{"formula": "InGaZnO4 in the amorphous phase", "case": "Ga atom (bonded to 4 O; 3.97 Å from the defect) at interstitial H (charge -1; as H on metal; nearest metals Zn at 1.6 Å, In at 2.1 Å, Zn at 2.8 Å, In at 3.0 Å and Ga at 3.3 Å)", "xc": "LAK on r2SCAN geometries", "remark": "such values missed their lab check; a learned potential made the glass; usually not the lowest form at this charge", "⁷¹Ga quadrupole coupling constant (C_Q) [MHz]": 6.1}